DFT results

* IrCoNiSi6 (space group I4mm, no. 107): PW91 electronic DOS in a window of about ±0.2 eV centered on the Fermi energy 0.276 states/eV per atom
* alpha-Fe: LDA (VWN) electronic DOS in a window of about ±0.2 eV centered on the Fermi energy 0.993 states/eV per atom, avg. Fermi velocity vF 4.119 10⁵ m/s, DOS spin polarization near EF 41.36 %, highest spin moment of any atom 2.101 μ_B; vs experiment: ordered moment 2.2 μB (for Fe, polarized neutron diffraction)
* Ir3Co7 (space group P3m1, no. 156), at p = 5 GPa: LDA electronic DOS in a window of about ±0.2 eV centered on the Fermi energy 1.112 states/eV per atom, DOS spin polarization near EF -12.24 %, highest spin moment of any atom 1.576 μ_B
* TaMo2N3 (space group P-3m1, no. 164), at p = 3 GPa: WC electronic DOS in a window of about ±0.2 eV centered on the Fermi energy 0.560 states/eV per atom
* Sr2RuTaO6 (space group P4/mmm, no. 123): SCAN electronic DOS in a window of about ±0.2 eV centered on the Fermi energy 0.182 states/eV per atom, DOS spin polarization near EF -84.23 %, highest spin moment of any atom 0.819 μ_B
* CrMn5GaGe (space group Amm2): SCAN (remark: doubtful) electronic DOS in a window of about ±0.2 eV centered on the Fermi energy 0.762 states/eV per atom, DOS spin polarization near EF -15.89 %, highest spin moment of any atom 2.681 μ_B
* GaSb (space group I-4m2, no. 119), at p = 1.5 GPa: r²SCAN electronic DOS in a window of about ±0.2 eV centered on the Fermi energy 0.346 states/eV per atom, avg. Fermi velocity vF 13.06 10⁵ m/s
* NbSSe, 2D sheet, uniaxial ΔL/L0 = +3% along the in-plane direction orthogonal to a shortest lattice vector: r²SCAN electronic DOS in a window of about ±0.2 eV centered on the Fermi energy 0.901 states/eV per atom